Simulation summary

Within DFT-r2SCAN, trigonal ordered TaW4.5Mo0.5 (space group No. 164) (-1.6% biaxial strain in the (11-20) plane) is found to have a lattice strain Δd/d0 of the (11-20) planes of 1.401 %.
hexagonal Sc4C2SbAs (space group No. 187) (-1% biaxial strain in the (11-20) plane) was studied in DFT-r2SCAN, where its lattice strain Δd/d0 of the (11-20) planes equals 0.997 %.
Ni3CuAl2 (space group P3m1) (-1.2% biaxial strain in the (11-20) plane) was studied in DFT-r2SCAN, where its lattice strain Δd/d0 of the (11-20) planes equals 1.102 %.
trigonal Rb3ErV2O8 (space group No. 164) (+1.2% biaxial strain in the (11-20) plane) was studied in DFT-PBEsol (remark: not the ground state), where its lattice strain Δd/d0 of the (11-20) planes equals -0.443 %.
trigonal trimagnesium dinitride (Mg3N2) (space group No. 164) (-1.5% biaxial strain in the (11-20) plane) was studied in DFT-HSE06, where its lattice strain Δd/d0 of the (11-20) planes equals 1.070 %.
Within DFT-r2SCAN, W3Co2Al3 (space group P-62m) (+2.4% biaxial strain in the (11-20) plane) is found to have a lattice strain Δd/d0 of the (11-20) planes of -2.565 %.
trigonal La3TiAl2O9 (space group No. 164) (-1.5% biaxial strain in the (11-20) plane) was studied in DFT-r2SCAN, where its lattice strain Δd/d0 of the (11-20) planes equals 1.455 %.
Within DFT-r2SCAN, rhombohedral In2Ga4AlSb7 (space group No. 160) (+4.5% biaxial strain in the (11-20) plane) is found to have a lattice strain Δd/d0 of the (11-20) planes of -2.176 %.
rhombohedral ordered Ge0.5Si3.5C (space group No. 160) (-1.5% biaxial strain in the (11-20) plane) was studied in DFT-r2SCAN, where its lattice strain Δd/d0 of the (11-20) planes equals 0.901 %.
trigonal Ga4Al4Sb5As3 (space group No. 156) (-1.5% biaxial strain in the (11-20) plane) was studied in DFT-r2SCAN, where its lattice strain Δd/d0 of the (11-20) planes equals 0.976 %.
Ti5Al2C3 MAX phase (-1% biaxial strain in the (11-20) plane) was studied in DFT-r2SCAN, where its lattice strain Δd/d0 of the (11-20) planes equals 0.422 %.
trigonal carborundum (SiC) (space group No. 156) (-2% biaxial strain in the (11-20) plane) was studied in DFT-PBEsol, where its lattice strain Δd/d0 of the (11-20) planes equals 0.763 %.
Within DFT-HSE06, 3R-silver indium oxide (-3% biaxial strain in the (11-20) plane) is found to have a lattice strain Δd/d0 of the (11-20) planes of 2.884 %.
Within DFT-r2SCAN, trigonal VWZn (space group No. 156) (-2% biaxial strain in the (11-20) plane) is found to have a lattice strain Δd/d0 of the (11-20) planes of 1.517 %.
Al4N2PAs (space group R3m) (+3.6% biaxial strain in the (11-20) plane) was studied in DFT-r2SCAN, where its lattice strain Δd/d0 of the (11-20) planes equals -2.239 %.
hexagonal FeMg6Ge2 (space group No. 189) (-4.5% biaxial strain in the (11-20) plane) was studied in DFT-r2SCAN, where its lattice strain Δd/d0 of the (11-20) planes equals 2.970 %.
Within DFT-HSE06, trigonal Ti3Si5C8 (space group No. 156) (-2% biaxial strain in the (11-20) plane) is found to have a lattice strain Δd/d0 of the (11-20) planes of 1.268 %.
Within DFT-HSE06, hexagonal zinc telluride (ZnTe) (space group No. 181) (-2.4% biaxial strain in the (11-20) plane) is found to have a lattice strain Δd/d0 of the (11-20) planes of 1.964 %.
Within DFT-r2SCAN, hexagonal MgHCl (space group No. 194) (+1.5% biaxial strain in the (11-20) plane) is found to have a lattice strain Δd/d0 of the (11-20) planes of -1.720 %.
Within DFT-r2SCAN, trigonal BaCd2P2 (space group No. 164) (+3% biaxial strain in the (11-20) plane) is found to have a lattice strain Δd/d0 of the (11-20) planes of -1.601 %.
Within DFT-r2SCAN, hexagonal Nb2AuC (space group No. 194) (+1% biaxial strain in the (11-20) plane) is found to have a lattice strain Δd/d0 of the (11-20) planes of -0.885 %.
trigonal ordered CdSe0.5Te0.5 (space group No. 156) (+1% biaxial strain in the (11-20) plane) was studied in DFT-HSE06, where its lattice strain Δd/d0 of the (11-20) planes equals -0.960 %.
Within DFT-PBEsol, trigonal FeCoSi (space group No. 156) (+2% biaxial strain in the (11-20) plane) is found to have a lattice strain Δd/d0 of the (11-20) planes of -1.526 %.
Within r²SCAN+rVV10, trigonal TiPtS2Se2 (space group No. 164) (-0.75% biaxial strain in the (11-20) plane) is found to have a lattice strain Δd/d0 of the (11-20) planes of 0.310 %.